{"compound": "a-HfO2 (6.7 OH/nm²)", "system": "(cyclopentadienyl)tris(dimethylamido)hafnium adsorbed on a full inhibitor layer of acetic acid (bound by AcOH + OH* → C2H3O2* + H2O; 6.7 per nm²), less one molecule per cell,, slab cell with a surface area of 1.19 nm²", "method": "transition-state theory on optB88-vdW//r2SCAN+rVV10", "remark": "not checked against measurements; a better pose may have been missed; one patch of a glass that a learned potential made; with estimated vibrations", "Arrhenius activation energy of molecular desorption (250 °C) [eV]": 0.90, "log10 of the rate constant of molecular desorption in s⁻¹ (150 °C)": 8.4, "log10 of the rate constant of molecular desorption in s⁻¹ (250 °C)": 10.5, "log10 of the rate constant of molecular desorption in s⁻¹ (350 °C)": 11.8}
{"compound": "amorphous Si3N4 with 4.3 NH2 and 4.3 NH per 100 Å² of surface", "system": "tricarbonyl(trimethylenemethane)ruthenium adsorbed on a full inhibitor layer of HCOOH (bound by HCOOH + NH2* → CHO2* + NH3; 4.3 per nm²), less one molecule per cell,, slab cell with a surface area of 1.16 nm²", "method": "transition-state theory on HSE06-D3(BJ)//r2SCAN+rVV10", "remark": "not checked against measurements; one patch of a glass that a learned potential made; the slab has a lower form; with estimated vibrations", "Arrhenius activation energy of molecular desorption (250 °C) [eV]": 0.55, "log10 of the rate constant of molecular desorption in s⁻¹ (150 °C)": 11.0, "log10 of the rate constant of molecular desorption in s⁻¹ (250 °C)": 12.3, "log10 of the rate constant of molecular desorption in s⁻¹ (350 °C)": 13.1}
{"compound": "hydroxylated m-ZrO2(-111) surface (4.5 bridging OH/nm²)", "system": "MoCl5 adsorbed on a full inhibitor layer of acetylacetone (enol) (bound by Hacac + OH* → C5H7O2* + H2O; 3.0 per nm²), slab cell with a surface area of 1.33 nm²", "method": "transition-state theory on HSE06-D3(BJ)//r2SCAN+rVV10", "remark": "not checked against measurements; the adsorbed precursor is ionized, so this holds only at about one per cell; with estimated vibrations", "Arrhenius activation energy of molecular desorption (400 °C) [eV]": 0.54, "log10 of the rate constant of molecular desorption in s⁻¹ (250 °C)": 11.3, "log10 of the rate constant of molecular desorption in s⁻¹ (400 °C)": 12.5, "log10 of the rate constant of molecular desorption in s⁻¹ (550 °C)": 13.2}
{"compound": "bare ruthenium(0001)", "system": "HfCl4 adsorbed on a full inhibitor layer of diethyl sulfide (bound by Et2S → C2H5S* + C2H5*; 2.5 per nm²), less one molecule per cell,, slab cell with a surface area of 1.57 nm²", "method": "transition-state theory on optB88-vdW//r2SCAN+rVV10", "remark": "not checked against measurements; with estimated vibrations", "Arrhenius activation energy of molecular desorption (250 °C) [eV]": 2.47, "log10 of the rate constant of molecular desorption in s⁻¹ (150 °C)": -11.8, "log10 of the rate constant of molecular desorption in s⁻¹ (250 °C)": -6.2, "log10 of the rate constant of molecular desorption in s⁻¹ (350 °C)": -2.4}